Computed values

With r2SCAN meta-GGA, we obtain for the (211) surface of Nb4MoSn2Si [I4/mcm] a surface energy per unit area of 1.87 J m-2.
Calculations on monoclinic K3Zn2O4 [C2/c] with r2SCAN meta-GGA yield a compression modulus of 45 GPa.
With r2SCAN meta-GGA, we obtain for orthorhombic Ti4AgIn [Cmmm] a cell volume per atom of 17.8 A^3/atom.
Calculations on trigonal Fe3AlSi2 [P-3m1] with r2SCAN meta-GGA yield a G of 158 GPa and an elastic modulus (E) of 391 GPa.
Calculations on Te_{N} in pyrite-type SiN2 with the study of a defect (r2SCAN, against HSE06's band edges) yield an E_f(defect) at EF = (EV + EC)/2 for the most favorable chemical potentials of 14.36 eV.
Calculations on monoclinic Bi2In4Te9 [P21/m] with HSE06+D3 yield a net spin moment of 0.00 μB per atom.
With r2SCAN meta-GGA, we obtain for a (0 0 1) slab of tetragonal ScMn2B2 [I4/mmm] a surface energy per unit area of 3.08 J m-2.
Calculations on orthorhombic Y2TiO5 [Pnma] with HSEsol yield a net spin moment of 0.00 μB per atom.
Calculations on a (1 1 1) slab of MnP-type IrSi with r2SCAN+rVV10 yield a surface energy per unit area of 2.39 J m-2.
With r2SCAN meta-GGA, we obtain for the (021) surface of HfZrCuSi4 [Cmcm] an E_vac − EF of 4.61 eV.
With derived from HSE06, and from the study of doping limits (r2SCAN, against HSE06's band edges), we obtain for Ba2InTaO6 [Fm-3m] a separation of the n-type and p-type Fermi-level pinning energies of 2.95 eV.
With DFT-LDA, we obtain for cation-ordered wurtzite Zn3WN4 a mass density of 7.75 g/cm^3 and an energy above the convex hull of competing phases of -123 meV/atom.
With DFT (PBEsol), we obtain for cubic Sc32SiSb31 [Im-3m] an E_f of -0.66 eV/atom.
Calculations on rhombohedral TiSn(BO3)2 [R-3] with HSE06 hybrid DFT yield a calculated energy gap of 3.08 eV.
Calculations on orthorhombic YZr4N6 [Cmcm] with r2SCAN meta-GGA yield a G of 128 GPa and an elastic modulus (E) of 320 GPa.
Calculations on a (11-20) slab of delafossite AgScO2 [R-3m] (against: GaN) with band alignment (HSE06, as a correction to r2SCAN) yield a ΔEc relative to GaN (HSE06) of 1.21 eV, a HSE06 hole injection barrier from GaN of -0.86 eV and a HSE06 limiting barrier height for carriers from GaN of -0.86 eV.
Calculations on hexagonal Sc2BiP [P63/mmc] with r2SCAN meta-GGA yield a specific surface energy of the easiest face in its most favourable termination of 0.82 J m-2 and a WF of the most easily formed facet in its most stable termination of 4.51 eV.
Calculations on Fe4AlGe [C2/m] with r2SCAN meta-GGA yield a compression modulus of 152 GPa.
With BEEF-vdW, on RPBE's structures, we obtain for the (0001) surface of Cu2Zn [P-3m1] a BEEF-vdW oxygen adsorption energy E_ads of 0.53 eV, an OOH adsorption energy (BEEF-vdW) of 3.20 eV and a BEEF-vdW adsorption energy of O relative to that of OOH of -2.68 eV.
Calculations on tetragonal Ag16BiGa7B8S32 [I-4] with r2SCANh yield a cell volume per atom of 19.1 A^3/atom.
Calculations on La3BiS6 [R-3] with r2SCAN meta-GGA yield a cell volume per atom of 29.7 A^3/atom.
Calculations on SrAlSiN3 [P21] with HSE06+D3 yield an E_f of -1.49 eV/atom.
With an optimally tuned hybrid with spin-orbit coupling, we obtain for triclinic Cu2InAlSeS3 [P1] a calculated energy gap of 2.10 eV.
With r2SCAN+U, we obtain for triclinic Ca8La8Mn7Fe8RhO48 [P1] a G of 83 GPa and an elastic modulus (E) of 218 GPa.